We ran r2SCAN on tetragonal Pd$_4$Ni$_4$Si$_3$Ge in I4mm, #107 and found that its incompressibility is 194 GPa.

We ran GW (G0W0 from r2SCAN) on rhombohedral Sr$_3$Sb$_2$O$_8$ in R$\bar{3}$m, #166 (+2% biaxial strain in the (0001) plane) and found that its computed band gap E$_g$ is 5.0 eV.